Calculated properties

formula & case & method & remark & (+2/0) charge transition level above the VBM of amorphous InGaZn₄O₇ [eV] \\
\hline
an O vacancy with added N near the interface of amorphous Al2O3 on amorphous InGaZn4O7 & 0.2 Å into the amorphous InGaZn4O7 from interface 2 & HISS & one site in one model; the same calculation in HSE06 missed its lab check & 2.32 \\